LiCsO₂ (C2/c) by evGW0@r²SCAN (remark: doubtful: the step to a band edge, which was taken from another method's bands, may not hold here) → calculated band gap 5.10 eV
ZrNiCoSi₂ (F222), cell parameters taken from CoPdZrSi₂ by r²SCAN+rVV10 → calculated band gap 0.00 eV